Simulation summary

## zirconium oxide sulfide [No. 198]
HSE06 results
formation energy: -2.70 eV per atom

## FeMoP [No. 62], no spin
r²SCAN results
shear modulus: 130 GPa
Young's modulus: 338 GPa